First-principles data

HfSSe (P3m1); PET-MAD-S 1.6+D3(BJ) (machine-learned potential); formation energy -1.7 eV per atom
Cs2PbSnBr6 (P4/mmm); r²SCAN (remark: doubtful: it includes the strain energy of another functional's geometry); formation energy -1.5 eV per atom
InGa4Al3Sb6As2 (Pm); GGA-PBE (remark: doubtful: it includes the strain energy of another functional's geometry); formation energy -0.2 eV per atom
HfSi2C3 (Cmc21); PET-OMat-S+D3(BJ) (machine-learned potential); formation energy -0.2 eV per atom
Ni3Ge2 (P-6m2); LDA (remark: doubtful: it includes the strain energy of another functional's geometry); formation energy -0.3 eV per atom
Rb2KB2Ta3O12 (Amm2); SevenNet-l3i5+D3(BJ) (machine-learned potential); formation energy -2.7 eV per atom
Li2AuGa (F-43m); r²SCAN (remark: doubtful: it includes the strain energy of another functional's geometry); formation energy -0.5 eV per atom
3R-NbS2; r2SCAN+D3(BJ); formation energy -1.3 eV per atom [observed: NbS2 (phase not stated): formation enthalpy = -356 kJ/mol (298.15 K)]
Al5PAs4 (R3m); PET-MAD-S 1.6 (machine-learned potential); formation energy -0.6 eV per atom
Ti2GeSiO8 (C2); MACE-MPA-0 (machine-learned potential); formation energy -2.8 eV per atom
Sn3GeS4Se4, 2D form; RPBE+D3; formation energy -0.3 eV per atom
Pt4Te3SSe4, 2D form; GGA-PBEsol; formation energy -0.3 eV per atom
Pt5S5Se3Te2 (Cm); LAK (remark: doubtful: it includes the strain energy of another functional's geometry); formation energy -0.4 eV per atom
SnO2 (P3221); GGA-PBEsol (remark: doubtful: it includes the strain energy of another functional's geometry); formation energy -1.4 eV per atom [observed: SnO2 (P42/mnm): formation enthalpy = -579 kJ/mol, or -2 eV/atom (298 K)]
ZrCl4 (P2/c); LDA; formation energy -2.2 eV per atom [observed: formation enthalpy = -982 kJ/mol (298 K)]
K3B2Ta3O12 (P-62m); GGA-PBEsol; formation energy -2.7 eV per atom